Computed values

HgGeBi2 (P3m1, No. 156), on the lattice of HgSiBi2 by r²SCAN -> DOS near EF (about ±0.2 eV) 0.441 states/eV per atom, mean Fermi velocity ⟨vF⟩ 4.771 10⁵ m/s
GeSi3C3Sn (C2, No. 5), +3% biaxial strain in the (001) plane by GGA-PBEsol (remark: doubtful: the gap is so narrow that the bands may be inverted) -> electron effective mass 0.22 m_e
CdNiCs6O2 (P-6m2, No. 187), -0.5% biaxial strain in the (10-10) plane by GGA-PBE -> calculated energy gap 0.00 eV
VNa3As2Cl2 (Fmm2, No. 42) by PET-OMat-S (machine-learned potential) (remark: without LO-TO splitting) -> highest Γ-point phonon frequency 399 cm⁻¹
RbAgO (I4/mmm), -1.5% biaxial strain in the (001) plane by GGA-PBEsol -> electron effective mass 0.49 m_e
NaLiAs2Se4 (Cm), -2% uniaxial strain along [010] by LDA (remark: doubtful) -> hole effective mass mh* harmonically averaged over directions 0.419 m_e
HfGeSi2O8 (P3m1) by HSE -> calculated direct gap Eg,dir 5.900 eV
BiGaFe3Cr3 (Pm, No. 6), -1.5% uniaxial strain along [100] by GGA-PBEsol (remark: doubtful) -> DOS near EF (about ±0.2 eV) 0.872 states/eV per atom, near-EF spin polarization 6.13 %, largest local magnetic moment (spin contribution) 1.877 μ_B, strain-induced change in total energy 2.296 meV atom⁻¹, applied uniaxial stress (σ > 0 for tension) -2.135 GPa
PbAl2BaO6 (P4/mmm, No. 123), at 1.5 GPa by r²SCAN -> atomic volume 11.1 A^3/atom
TaN (P63/mmc) by PET-MAD-S 1.6 (machine-learned potential) -> lowest ω_opt(Γ) (< 0 if imaginary) 126.8 cm⁻¹
CaIrO3-type magnesium metagermanate by r²SCAN (remark: doubtful: it includes the strain energy of another functional's geometry) -> energy relative to the C2/c phase 132.5 meV atom⁻¹
Ga3Al4N5As2 (R3m, No. 160) by PET-OMat-S (machine-learned potential) -> stiffness matrix element C44 21.94 GPa, isotropic Poisson ratio (VRH) 0.222, polycrystalline longitudinal sound velocity 5.081 km/s, transverse elastic wave velocity in the polycrystal 3.038 km/s, Debye temperature from elastic constants 414.7 K
silicon(IV) sulfide (P6_3/mmc, No. 194) by optB88-vdW -> DOS near EF (about ±0.2 eV) 0.126 states/eV per atom, energy relative to the Ibam phase 565.7 meV atom⁻¹
fcc palladium by GGA-PBEsol (remark: doubtful) -> energy with respect to the hexagonal close-packed structure -42.13 meV atom⁻¹
VNbO4 (P-6m2, No. 187) by TPSS (remark: doubtful: it includes the strain energy of another functional's geometry) -> E_f -2.12 eV/atom
NiPt2Fe (P-6m2, No. 187) by revPBE -> net magnetization 1.05 μB per atom